Computed values

crystal & system & theory & remark & smallest pseudocubic lattice constant [angstrom] & pseudocubic lattice parameter b$_{pc}$, with a$_{pc}$ ≤ b$_{pc}$ ≤ c$_{pc}$ [angstrom] & longest pseudocubic lattice parameter [angstrom] \\
\hline
polar orthorhombic (Pca21) ZrO2 with Ca on 3.12% of the cation sites and compensating vacancies on 1.56% of the O sites & clamped to the polar phase's (111) plane at -1% biaxial strain, in its own lowest orientation, one quasi-random Zr31CaO63 cell & r2SCAN+rVV10 & not checked against measurements & 5.049 & 5.087 & 5.250 \\
polar o-HfO$_{2}$ with 3.12% of the cations replaced by Ba and 1.56% of the O sites left vacant as compensation & epitaxially strained to the (001) plane of the polar phase at +2% biaxial strain, in its own lowest-energy orientation, single Hf$_{31}$BaO$_{63}$ SQS & r2SCAN+rVV10 & not checked against measurements & 4.969 & 5.119 & 5.358 \\
Ti-doped m-ZrO$_{2}$ (P21/c), 6.25 cat% Ti & epitaxially strained to the (001) plane of the polar phase at +1% biaxial strain, in its own lowest-energy orientation, single Zr$_{30}$Ti$_{2}$O$_{64}$ SQS & r2SCAN+rVV10 & not checked against measurements & 5.091 & 5.216 & 5.317 \\
tetragonal (P42/nmc) ZrO2 with Zn on 6.25% of the cation sites and compensating vacancies on 3.12% of the O sites & stress-free, one quasi-random Zr30Zn2O62 cell & HSE06 hybrid DFT & not checked against measurements & 5.077 & 5.083 & 5.178 \\